HSE06 on r²SCAN+rVV10 geometries run on Si-substituted HfO₂ (monoclinic, P21/c) with a Si cation fraction of 9.38%, zero pressure, one Hf₂₉Si₃O₆₄ SQS (remark: not checked against measurements; the polar phase is strongly distorted; the monoclinic phase is strongly distorted) finished: shift of the highest occupied level from its position in the polar Pca2_1 phase, using anion alignment = 0.02 eV, ΔE_CBM vs polar Pca21 phase (anion alignment) = -0.13 eV
HSE06 on r²SCAN+rVV10 geometries run on Bi-doped antipolar orthorhombic Pbca HfO₂ with 6.25% Bi on the cation sites and 1.56% charge-compensating O vacancies on the O sites, zero pressure, one Hf₃₀Bi₂O₆₃ SQS (remark: not checked against measurements) finished: shift of the highest occupied level from its position in the polar Pca2_1 phase, using anion alignment = 0.04 eV, ΔE_CBM vs polar Pca21 phase (anion alignment) = -0.03 eV
HSE06 on r²SCAN+rVV10 geometries run on monoclinic (P21/c) Hf₀.₅Zr₀.₅O₂ with La on 6.25% of cation sites and F on 3.12% of anion sites, zero pressure, one Hf₁₅Zr₁₅La₂O₆₂F₂ SQS (remark: not checked against measurements) finished: shift of the highest occupied level from its position in the polar Pca2_1 phase, using anion alignment = 0.00 eV, ΔE_CBM vs polar Pca21 phase (anion alignment) = -0.18 eV
HSE06 on r²SCAN+rVV10 geometries run on P42/nmc tetragonal ZrO₂, Mn on 9.38% of cation sites, compensating O vacancies on 4.69% of O sites, zero pressure, one Zr₂₉Mn₃O₆₁ SQS (remark: not checked against measurements; a more distorted form of the stress-free polar phase is lower; an electronic state is unsure) finished: shift of the highest occupied level from its position in the polar Pca2_1 phase, using anion alignment = 0.01 eV, ΔE_CBM vs polar Pca21 phase (anion alignment) = 0.32 eV